First-principles data

Sn2Cs3Sb2Br in I4cm, no. 108
functional: r2SCAN+rVV10
Raman scattering efficiency of the strongest peak above 50 cm⁻¹: 18991.4 10⁻⁹ per cm and steradian
total Raman scattering efficiency above 50 cm⁻¹ (excluding LO modes): 48288.6 10⁻⁹ per cm and steradian
area of the dominant Raman line normalised to that of the whole spectrum: 39 %
maximum zone-center phonon frequency without the nonanalytic correction: 215 1/cm